DFT results

| Crystal | Case | Functional | Shortest Si_ads–W_surf bond distance [angstrom] |
|---|---|---|---|
| SiH3(NEt2) adsorbed on bare W(110) | adsorbed as the whole molecule, 0.88 per square nanometre | vdW-DF2 | 2.61 |